{"formula": "In3GaSe3S", "sg": "P3m1, #156", "case": "under biaxial strain of -1.2% in the (0001) plane", "xc": "PET-OMAD-S+D3(BJ) (machine-learned potential)", "E(ε) − E(0) [meV atom⁻¹]": 2.201, "average in-plane normal stress (+ tensile, − compressive) [GPa]": -1.175}
{"formula": "Sr3Ni2O5", "sg": "Immm", "case": "+2.4% biaxial strain in the (100) plane", "xc": "PBE", "electronic DOS in a window of about ±0.2 eV centered on the Fermi energy [states/eV per atom]": 0.534, "spin polarization near E_F [%]": -63.16, "largest on-site spin moment [Bohr magnetons]": 0.349, "E(ε) − E(0) [meV atom⁻¹]": 11.98, "average in-plane normal stress (+ tensile, − compressive) [GPa]": 5.463}
{"formula": "Sc2InN3", "sg": "P-3m1, #164", "xc": "HSEsol", "theoretical band gap [eV]": 2.09}
{"formula": "NiAuSn8", "sg": "C222", "case": "-0.75% uniaxial strain along [010]", "xc": "MACE-MPA-0 (machine-learned potential)", "mean atomic volume [Å^3/atom]": 24.7}
{"formula": "BaPbNb2O6", "sg": "P4/mmm, #123", "xc": "PBEsol", "enthalpy of formation [eV/atom]": -2.56}
{"formula": "NiZn", "sg": "Pm-3m, #221", "case": "lattice fixed to that of AgZn", "xc": "MACE-MPA-0 (machine-learned potential)", "remark": "without LO-TO splitting", "top zone-centre optical mode [cm^-1]": 97}
{"formula": "TiNbN2", "sg": "P2/m, #10", "xc": "AM05", "electronic DOS in a window of about ±0.4 eV centered on the Fermi energy [states/eV per atom]": 0.438}
{"formula": "MgMnAlO4", "sg": "Imma, #74", "xc": "r2SCAN", "largest on-site spin moment [Bohr magnetons]": 3.710}